{"compound": "hexagonal caesium manganese bromide (101̄0)", "space_group": "P6₃/mmc", "system": "film thickness 13.1 Å", "method": "DFT-r2SCAN", "remark": "not the ground state", "conduction band minimum below the vacuum level [eV]": 2.68}
{"compound": "RuAl12", "space_group": "Im-3", "system": "(001) surface, 11.2 Å film", "method": "DFT-HSE06", "calculated VBM–CBM gap [eV]": 0.00}
{"compound": "Rh2Al5", "space_group": "P63/mmc", "system": "Ti substituting for Rh (12-fold site), 1 in 8", "method": "DFT-HSE06", "remark": "doubtful: it includes the strain energy of another functional's geometry", "substitutional energy [eV]": 3.41}
{"compound": "1T-titanium disulphide", "method": "HSE06+D3(BJ)", "calculated maximum bandgap in the neighbourhood of the Fermi energy [eV]": 0.413, "calculated energy separation between the highest filled and lowest empty states [eV]": 0.413, "measured": "band gap 0.2 eV (approximate, degenerate semiconductor)"}
{"compound": "orthorhombic ZrTiN (010)", "space_group": "Pmmn", "system": "film thickness 10.3 Å", "method": "DFT-r2SCAN", "average nearest-neighbor distance [Å]": 2.108, "film thickness (nucleus to nucleus) [Å]": 8.432, "min. internuclear distance [Å]": 1.984}
{"compound": "rhombohedral ordered Sc₀.₅Ga₀.₅N (101̄0)", "space_group": "R3̄m", "system": "film thickness 5.4 Å", "method": "DFT-HSE06", "surface formation energy [J/m2]": 1.55}
{"compound": "Ga3Al2NP4", "space_group": "Cm", "system": "(010) surface, 3.7 Å film", "method": "DFT (LDA)", "valence band maximum below the vacuum level [eV]": 6.07}
{"compound": "monoclinic GaAlB₂P₄", "space_group": "Cm", "system": "neutral antisite P on the Ga sublattice (PGa), 32-atom host supercell, chemical potentials taken from the elemental phases", "method": "vdW-DF3-opt1", "remark": "doubtful: it includes the strain energy of another functional's geometry", "E_f [eV]": 1.86}
{"compound": "rhombohedral Ca₃MnNiO₆", "space_group": "R3̄c", "system": "Mn-site Sn (SnMn), site fraction 1/4", "method": "DFT-r2SCAN", "remark": "not the ground state", "net magnetic moment of the simulation cell (spin only) [μB]": 17, "maximum atom-resolved spin moment [μB]": 2.581}
{"compound": "trigonal HfNb₂C₃", "space_group": "P3̄m1", "method": "MACE-MPA-0 (machine-learned potential)", "remark": "without LO-TO splitting", "ω_max(Γ) [1/cm]": 630}
{"compound": "orthorhombic Ba₅SnGe₂", "space_group": "Fmmm", "method": "DFT-r2SCAN", "DOS near EF (about ±0.4 eV) [states/eV per atom]": 0.421}
{"compound": "tetragonal zinc titanium nitride", "space_group": "I4̄2d", "method": "DD-RSH-CAM", "calculated maximum bandgap in the neighbourhood of the Fermi energy [eV]": 3.167, "calculated energy separation between the highest filled and lowest empty states [eV]": 3.167}
{"compound": "orthorhombic H₂HgNCl", "space_group": "Pmma", "system": "2D sheet, N = 2 layers", "method": "DFT (LDA)", "valence band maximum below the vacuum level [eV]": 7.88}
{"compound": "hexagonal Zr₂VCo₃", "space_group": "P6₃/mmc", "method": "DFT-PBEsol", "elastic stiffness c33 [GPa]": 324.6, "elastic stiffness c44 [GPa]": 49.68, "isotropic Poisson ratio (VRH)": 0.317, "longitudinal wave velocity of the polycrystalline aggregate [km s⁻¹]": 6.005, "polycrystalline transverse sound velocity [km s⁻¹]": 3.106, "Debye temperature derived from elastic moduli [K]": 431.6}
{"compound": "cubic TlTaF₆", "space_group": "Fm3̄m", "method": "DFT-r2SCAN", "me* [m_e]": 3.61}
{"compound": "orthorhombic Ga₂AlP₂Sb", "space_group": "Fmmm", "method": "DFT-HSE06", "calculated VBM–CBM gap [eV]": 0.00}